First-principles data

monoclinic ZrO2 in P21/c, Ca on Zr's site next to Ta on Zr's site, charge -2, spin 1/2, about C1 symmetry, nucleus: Zr with 7 O at 1.98 to 2.34 Å, 3.9 Å from the atom with the most spin by DD-PBE0 on HSE06 geometries (remark: hardly checked against measurements for such a metal; the isotropic part is numerically unsure by about 3 MHz; the isotropic part lacks core polarization) -> ⁹¹Zr isotropic hyperfine coupling constant 7.11 MHz
ordered Hf0.5Zr0.5O2 in Pc, No. 7, Ta–Y complex (Ta_Hf–Y_Zr), polar orthorhombic phase, Hf and Zr in alternate (001) planes, charge +1, spin 1/2, about C1 symmetry, nucleus: Zr with 7 O at 1.98 to 2.32 Å, 3.1 Å from the atom with the most spin by hybrid DFT (HSE06) (remark: a lower, rearranged state exists; the isotropic part is numerically unsure by about 3 MHz; the isotropic part lacks core polarization) -> ⁹¹Zr isotropic hyperfine coupling constant 3.13 MHz
ZrSiO4 in I41/amd, F on O's site, charge 0, spin 1/2, about Cs symmetry, nucleus: Zr with 8 O at 2.12 to 2.31 Å, 3.63 Å from the atom with the most spin by DD-PBE0 on HSE06 geometries (remark: hardly checked against measurements for such a metal; this charge is never the stable one; much of the isotropic part may be the PAW potential's error; the isotropic part is numerically unsure by about 3 MHz; the orbital term is left out, and may be large; the isotropic part lacks core polarization) -> ⁹¹Zr isotropic hyperfine coupling constant -11.5 MHz
α-Al2O3 in R-3c, La on Al's site next to Zr on Al's site, charge +2, spin 1/2, about C1 symmetry, nucleus: Zr with 6 O at 2.00 to 2.10 Å, part of the defect, 5.41 Å from the atom with the most spin by r²SCAN on HSE06 geometries (remark: the isotropic part is numerically unsure by about 3 MHz; the isotropic part lacks core polarization; in a test radical the isotropic part was over 25% off the all-electron value) -> ⁹¹Zr isotropic hyperfine coupling constant 0.35 MHz